Simulation summary

We ran DFT-r2SCAN on hexagonal LaZn$_{5}$ (space group #191) and found that its line resistivity at 8 nm linewidth and 300 K (square cross-section, r2SCAN) is 31.9 micro-ohm cm.
When tetragonal Pt$_{5}$SnSi (space group #123) is calculated with DFT-r2SCAN, the line resistivity at 8 nm linewidth and 300 K (square cross-section, r2SCAN) is 41.9 micro-ohm cm.
When cubic SrRhH$_{3}$ (space group #221) is calculated with DFT-r2SCAN, the line resistivity at 8 nm linewidth and 300 K (square cross-section, r2SCAN) is 5.0 micro-ohm cm.
When MgRh3Al2 (space group P-3m1) is calculated with DFT-r2SCAN, the line resistivity at 8 nm linewidth and 300 K (square cross-section, r2SCAN) is 18.6 micro-ohm cm.
When cubic Au$_{3}$Cd (space group #221) is calculated with DFT-r2SCAN, the line resistivity at 8 nm linewidth and 300 K (square cross-section, r2SCAN) is 17.0 micro-ohm cm.
When tetragonal LiGa$_{2}$Al$_{2}$ (space group #139) is calculated with DFT-r2SCAN, the line resistivity at 8 nm linewidth and 300 K (square cross-section, r2SCAN) is 8.6 micro-ohm cm.
When Th2AsS (space group R-3m) is calculated with DFT-r2SCAN, the line resistivity at 8 nm linewidth and 300 K (square cross-section, r2SCAN) is 34.6 micro-ohm cm.
We ran DFT-r2SCAN on hexagonal BaAg$_{2}$ (space group #191) and found that its line resistivity at 8 nm linewidth and 300 K (square cross-section, r2SCAN) is 29.2 micro-ohm cm.
When cubic PaGe (space group #225) is calculated with DFT-r2SCAN, the line resistivity at 8 nm linewidth and 300 K (square cross-section, r2SCAN) is 25.5 micro-ohm cm.
We ran DFT-r2SCAN on ThOs2Si2 (space group I4/mmm) and found that its line resistivity at 8 nm linewidth and 300 K (square cross-section, r2SCAN) is 23.0 micro-ohm cm.
We ran DFT-r2SCAN on tetragonal ScZrN$_{2}$ (space group #141) and found that its line resistivity at 8 nm linewidth and 300 K (square cross-section, r2SCAN) is 21.4 micro-ohm cm.
When hexagonal BaPdAs (space group #194) is calculated with DFT-r2SCAN, the line resistivity at 8 nm linewidth and 300 K (square cross-section, r2SCAN) is 34.2 micro-ohm cm.
When tetragonal ThIr$_{2}$Be$_{2}$ (space group #139) is calculated with DFT-r2SCAN, the line resistivity at 8 nm linewidth and 300 K (square cross-section, r2SCAN) is 19.2 micro-ohm cm.
We ran DFT-r2SCAN on tetragonal Ni$_{5}$Be$_{2}$H$_{2}$ (space group #139) and found that its line resistivity at 8 nm linewidth and 300 K (square cross-section, r2SCAN) is 14.4 micro-ohm cm.
When tetragonal CuBe$_{2}$AlB$_{2}$ (space group #115) is calculated with DFT-r2SCAN, the line resistivity at 8 nm linewidth and 300 K (square cross-section, r2SCAN) is 17.6 micro-ohm cm.
We ran DFT-r2SCAN on tetragonal CaRu$_{2}$Al$_{2}$B (space group #123) and found that its line resistivity at 8 nm linewidth and 300 K (square cross-section, r2SCAN) is 34.9 micro-ohm cm.